DFT results

MACE-MPA-0 (machine-learned potential) predicts that Na2GeO2 (C2/c) has a wavenumber of the lowest-lying optical phonon at the Brillouin zone centre (negative if imaginary) of -109.6 1/cm.
MACE-MPA-0 (machine-learned potential) predicts that AgHg2GaO4 (P2/m) has a wavenumber of the lowest-lying optical phonon at the Brillouin zone centre (negative if imaginary) of 49.94 1/cm.
PBE+U predicts that Li5Sn2Mn5O12 (C2) has a volume of 10.6 Å^3/atom.
LDA+SOC gives Ti3TaSi4 (Pmmm) a computed band-gap energy of 0.00 eV.
PBE+D3(BJ) predicts that ordered WSe1.25Te0.75 (P3m1) (remark: doubtful) has an electron effective mass m* of 0.44 mₑ.
PET-MAD-S 1.6 (machine-learned potential) predicts that Sb2AlP2As (P3m1) has a volume of 30.3 Å^3/atom.
DFT-PBEsol predicts that ordered W0.5Mo0.5N (P3m1) (ε_biax = -0.75% in the (11-20) plane) has an electronic density of states near the Fermi level (within about 0.2 eV) of 0.672 states/eV per atom.
DFT-PBEsol gives PbBe3O4 (P-62c) (remark: doubtful; without LO-TO splitting) a maximum zone-center phonon frequency (no LO-TO splitting) of 930 1/cm.
DFT-PBE gives BaMg2Pb2 (P4/nmm) (ε_biax = +1.5% in the (001) plane) an electronic density of states near the Fermi level (within about 0.2 eV) of 0.291 states/eV per atom.
MACE-MPA-0 (machine-learned potential) predicts that PrFe2Ge2 (I4/mmm) (strained +1.12% in shear between [100] and [001]) (remark: doubtful: it relaxed to a cell whose proportions differ from the given one's by over 8%) has an E_strain of 0.437 meV atom⁻¹ and a shear stress τ of 0.753 GPa.
DFT (LDA) gives CuAu-ordered Ga0.5Al0.5As (P-4m2) (ε_biax = +2% in the (001) plane) an E_strain of 6.295 meV atom⁻¹ and an average in-plane stress (σxx + σyy)/2 (tensile > 0) of 2.211 GPa.
DFT-PBEsol predicts that Cu2CdSiSe4 (I-4) (uniaxial [001] strain of +0.5%) has a lattice constant a of 5.596 angstrom, a c of 11.30 angstrom, a density ρ of 5.476 g/cm^3, a nearest-neighbor distance averaged over all atoms of 2.379 angstrom, a minimum first-shell distance around Cu of 2.384 angstrom and a largest Cu–ligand distance in the first coordination shell of 2.422 angstrom.